1. rhombohedral BaMgTe2 [R-3m, No. 166]: r²SCAN+rVV10 rigidity modulus 19 GPa, tensile modulus 49 GPa
2. monoclinic Eu2B2O5 [P21/c, No. 14]: r2SCAN mass density 5.56 g/cm³, E_compound − E_competing phases 44 meV per atom, E_coh 6.39 eV atom⁻¹